Calculated properties

Q: What does PW91 give for hcp scandium?
A: The lowest q = 0 optical phonon frequency ν_opt (minus sign if imaginary) is 132.5 cm^-1.

Task: estimate the PBEsol result for antifluorite lithium sulphide (Fm-3m).
Answer: lowest q = 0 optical phonon frequency ν_opt (minus sign if imaginary) 337.1 cm^-1, κl,avg (300 K) 13.59 W/m·K and average κL at 300 K (isotopically pure) 14.18 W/m·K